Simulation summary

α-Al2O3 (R-3c), pair made of Mg substituting for Al and Ga substituting for Al (Mg_Al–Ga_Al), charge +1, spin 1, about C1 symmetry, nucleus: Al with 6 O at 1.82 to 1.99 Å, 6.59 Å from the atom with the most spin
functional: r²SCAN on HSE06 geometries
remark: the isotropic part lacks core polarization
isotropic hyperfine parameter a for ²⁷Al: -9.74 MHz
²⁷Al anisotropic hyperfine constant b (A∥ = a + 2b): 0.27 MHz